Task: estimate the PBEsol result for the Σ11 (7 7 10)/(1 1 14)[1-10] asymmetric tilt grain boundary in bcc Ta (remark: not checked against measurements; a lower structure may exist; may depend on the cell's size).
Answer: work of separation per unit area 4.58 J/m^2

Q: What does PBEsol give for the Σ27 (552)[1-10] symmetric tilt grain boundary in bcc Mo (remark: not checked against measurements)?
A: The work of separation per unit area is 4.54 J/m^2.